Computed values

| crystal | symmetry | case | method | remark | surface energy [J/m2] |
|---|---|---|---|---|---|
| InTeS | P2₁/c, No. 14 | (1 1 0) face, 8.4 Å thick film | PBEsol | - | 0.28 |
| TiAg4 | I4/m | (100) surface, 16.1 Å film | SevenNet-l3i5 (machine-learned potential) | - | 1.27 |
| HfTi₂V₂N₅ | I4/mmm, No. 139 | (0 0 1) face, 10.6 Å thick film | r2SCAN+SOC | doubtful: it includes the strain energy of another functional's geometry | 1.29 |
| CoAu₅ | P4/mmm, No. 123 | (1 1 0) face, 8.1 Å thick film | HSE12s | doubtful: it includes the strain energy of another functional's geometry | 1.09 |